Computed values

Calculations on orthorhombic C3 La3 Ru1 [Cmcm] with r2SCAN yield a mean Bader atomic volume of lanthanum of 21.9 Å^3, a mean Bader atomic volume of ruthenium of 20.8 Å^3 and a mean Bader atomic volume of carbon of 16.2 Å^3.

With r2SCAN+rVV10, we obtain for BaSr3Ni [I4mm] a mean Bader atomic volume of barium of 45.1 Å^3, a mean Bader atomic volume of strontium of 42.0 Å^3 and a mean Bader atomic volume of nickel of 53.9 Å^3.

With r2SCAN+rVV10, we obtain for triclinic C₁₈H₂₈Cl₄N₄O₁₀S₂Zn [P-1] a mean Bader atomic volume of nitrogen of 11.4 Å^3, a mean Bader atomic volume of hydrogen of 6.3 Å^3, a mean Bader atomic volume of zinc of 8.7 Å^3, a mean Bader atomic volume of carbon of 8.6 Å^3, a mean Bader atomic volume of oxygen of 16.0 Å^3 and a mean Bader atomic volume of sulfur of 4.9 Å^3.

Calculations on cubic Ag1 Li2 Sb1 [F-43m] with r2SCAN yield a mean Bader atomic volume of lithium of 3.9 Å^3, a mean Bader atomic volume of silver of 25.6 Å^3 and a mean Bader atomic volume of antimony of 38.9 Å^3.

With r2SCAN, we obtain for orthorhombic Al2 Ga3 Hf1 [Cmmm] a mean Bader atomic volume of hafnium of 15.5 Å^3, a mean Bader atomic volume of gallium of 19.2 Å^3 and a mean Bader atomic volume of aluminum of 13.6 Å^3.

With r2SCAN, we obtain for monoclinic Ag4 Mg2 Zn3 [C2/m] a mean Bader atomic volume of magnesium of 6.0 Å^3, a mean Bader atomic volume of silver of 22.1 Å^3 and a mean Bader atomic volume of zinc of 16.2 Å^3.

With r2SCAN, we obtain for orthorhombic Ag1 Ca1 In4 [Cmcm] a mean Bader atomic volume of calcium of 15.8 Å^3, a mean Bader atomic volume of silver of 23.2 Å^3 and a mean Bader atomic volume of indium of 27.4 Å^3.

Calculations on CdMnH2Cl8 [C2/m] with r2SCAN+U+rVV10 yield a mean Bader atomic volume of cadmium of 15.9 Å^3, a mean Bader atomic volume of manganese of 8.4 Å^3, a mean Bader atomic volume of hydrogen of 3.0 Å^3 and a mean Bader atomic volume of chlorine of 28.9 Å^3.

With r2SCAN, we obtain for Y7Pt3 [P63mc] a mean Bader atomic volume of yttrium of 21.8 Å^3 and a mean Bader atomic volume of platinum of 39.1 Å^3.

Calculations on tetragonal Mn4 Mo1 Ti5 [P4/mmm] with r2SCAN yield a mean Bader atomic volume of titanium of 11.3 Å^3, a mean Bader atomic volume of molybdenum of 21.4 Å^3 and a mean Bader atomic volume of manganese of 18.2 Å^3.

Calculations on rhombohedral As3 Ba8 Bi1 I4 [R-3m] with r2SCAN+rVV10 yield a mean Bader atomic volume of barium of 30.9 Å^3, a mean Bader atomic volume of bismuth of 58.6 Å^3, a mean Bader atomic volume of arsenic of 49.3 Å^3 and a mean Bader atomic volume of iodine of 56.6 Å^3.

Calculations on hexagonal B2 Ni7 Yb3 [P6₃/mmc] with r2SCAN yield a mean Bader atomic volume of ytterbium of 14.5 Å^3, a mean Bader atomic volume of nickel of 13.6 Å^3 and a mean Bader atomic volume of boron of 7.9 Å^3.